We ran vdW-DF-cx on MgRh2PdB (P4/mmm) and found that its density of states N(E) averaged over approximately E_F ± 0.4 eV is 0.781 states/eV per atom.
When a neutral interstitial C atom in Au3In (No. 221) (32-atom cell) is calculated with HSEsol, the density of states N(E) averaged over approximately E_F ± 0.4 eV is 0.278 states/eV per atom.
We ran OFR2 on the neutral Se self-interstitial in Ta2TiPt2Se10 (No. 1) (30-atom cell) and found that its density of states N(E) averaged over approximately E_F ± 0.4 eV is 0.329 states/eV per atom.
We ran SOGGA on a Bi atom occupying a P lattice site in Ta3AsP2 (No. 187) (1 in 8) and found that its density of states N(E) averaged over approximately E_F ± 0.4 eV is 0.203 states/eV per atom.